optB88-vdW//rev-vdW-DF2 run on H-transfer step from adsorbed HCOOH to the Ru(0001) surface, HCOOH* → COOH* + H* (remark: not checked against measurements) finished: reaction energy relative to isolated adsorbed species, without coadsorbate interactions = -0.64 eV
HSE06 ΔSCF on r2SCAN+rVV10 geometries run on bare (-111) surface of monoclinic HfO2, surface O atom (bonded to 3 Hf, and to Zn of the adsorbate; 0.6 Å below the adsorbate-free surface's top heavy atom) beside intact adsorbed ZnEt2, coverage 0.76 per nm² (remark: its lab check passed, but had no case like this) finished: O 1s XPS peak position on a binding-energy scale zeroed at the adsorbate-free surface's vacuum level and calibrated with one measured line = 535.15 eV, oxygen 1s core-electron binding energy shift (ΔCEBE) from the same level in the substrate = -0.33 eV
r2SCAN+rVV10 run on SO2 adsorbed on amorphous SiO2 with 4.1 OH per nm², coverage 0.69 per nm², reacted: 1 of its O on 1 Si, its S on 1 O, inserted into a surface bond, and in the surface 1 Si-O bond opened (remark: this method missed its lab check; one small patch, and a learned potential made the glass; the surface is metastable, as it has a lower form; other products may be lower) finished: E_ads for reactive adsorption from the gas phase (negative if exothermic) = -0.85 eV
rev-vdW-DF2 run on HCOOH on CH3C/Rh(111) at a precoverage of 4.0 CH3C/nm², 1.01 nm² cell finished: smallest bond length between O of the adsorbate and Rh of the surface = 2.20 Å, max. O-C bond length (adsorbate) = 1.31 Å, d(C–H) in the adsorbate = 1.10 Å, d(O–H) in the adsorbate = 1.04 Å
r2SCAN-D4//PBE0-D3(BJ) run on the gas-phase reaction Ru(Me-amd)2(CO)2 + H2 → RuH(Me-amd)(CO)2 + HMe-amd, Me-amd: N,N'-dimethylacetamidinato (remark: not checked against measurements; oxidative addition wasn't searched) finished: H_TS − ΣH(separated reactants) at 298 K, one step = 88.7 kJ mol⁻¹
B3LYP-D4/C-PCM run on the first transition state in the aqueous cleavage of the Si-C bond of Si(OH)F2-CH2SiH3 (a cluster model of SiC or SiCO) by acid hydrolysis with H3O⁺, 3 further explicit waters, etchant at 1 mol/L, associative path; at this point: Si-O forms finished: Si-C bond distance (bond to the leaving group) = 1.838 Å, absolute value of the imaginary frequency = 126 cm-1, forming Si–O bond distance = 2.314 Å, angle between the incoming and leaving groups at the reaction center = 85 °
rev-vdW-DF2//r2SCAN+rVV10 run on H-covered diamond(001)-2×1, neutral N atom on C's site, 1.01 nm² cell (remark: r2SCAN+rVV10 missed its lab check; a carrier lies partly on the slab's underside) finished: segregation energy from the ninth atomic layer to the top atomic layer, with that site's H gone to the gas as ½ H2 (negative if favourable) = -2.69 eV
DFT (PBEsol) run on interstitial N at the (011) twin boundary in MnP-type NiSi, one solute atom per 0.66 nm² (remark: not checked against measurements) finished: Rice-Wang change in work of separation per solute atom, solute at its most stable site on either fracture surface (negative if embrittling) = -1.70 eV
HSE06 on r2SCAN+rVV10 geometries run on polar orthorhombic (Pca21) Hf0.5Zr0.5O2 with Mg on 3.12% of the cation sites and compensating vacancies on 1.56% of the O sites, clamped to the polar phase's (111) plane at -3% biaxial strain, in its own lowest orientation, one quasi-random Zr16Hf15MgO63 cell (remark: not checked against measurements) finished: computed energy gap (counting any defect levels) = 5.31 eV
r2SCAN-D4//PBE0-D3(BJ) run on gas-phase reaction Hf(OMe)3(OtBu) → Hf(OMe)3 + OtBu (remark: not checked against measurements) finished: ΔH_diss(298 K) of the bond = 470.7 kJ mol⁻¹
HSE06-D3//r2SCAN+rVV10 run on CF3 adsorbed on Si(100)-(2×1), with one OH and one H on each dimer, and every OH on the same side of the row, coverage 0.85 per nm², reacted: split into CF2 (on Si) and F (on Si), 1 C-F bond opened (remark: not checked against measurements; other products may be lower) finished: E_ads for reactive adsorption from the gas phase (negative if exothermic) = -1.97 eV
r2SCAN on r2SCAN+rVV10 geometries run on bare Mo(110) slab, C atom (bonded to 3 H and Si; one of 3 alike) of intact adsorbed SiMe3(NEt2), coverage 0.89 per nm² finished: Bader effective charge of carbon in the ground state = -0.72 e, Bader charge on C in the core-hole state, including the charge of the hole = -1.47 e, screening electrons gained by the adsorbate with the core hole (Bader count, which overstates charge transfer) = 0.41, highest minus lowest initial-state C 1s core-level shift (CLS) among like atoms = 0.12 eV